crystal	case	functional	remark	energy of the proposed path's top less that on the clean surface, both relative to the gas [eV]
the reaction Ta(CH3)3Cl2* → Ta(CH3)3Cl* + Cl* on Si-terminated TaSi2(10-12) precovered with 7.9 Cl per nm²	1.53 nm² cell	r²SCAN+rVV10//rev-vdW-DF2	the same calculation in rev-vdW-DF2 missed its lab check on clean surfaces' barriers; the layer has a lower arrangement that the search missed; the surface itself rearranges; counts from the reactant's rearranged layer; the top may be too high, as its layer is in a higher form than the reactant's; may include a further rebuilding of the surface; no saddle was found on the path; it binds differently on the clean surface	1.85